At the HISS level, the (11-20) surface of Co2BaF6 (P-31m) (8.0 Å film) shows an E_vac − E_CBM of 1.89 eV.